Calculated properties

Formula	Symmetry	System	Functional	Remark	Substitution energy E_sub [eV]
In₂Al₅As₅Sb₂	#8	lead on the indium site (site 2 of 2), 1 of 6 replaced	PBEsol	doubtful	1.22
Mn5Si3-type Ti₅Si₃	-	rhodium on the titanium site (8-fold site), 1 of 20 replaced	HSE06	-	-0.12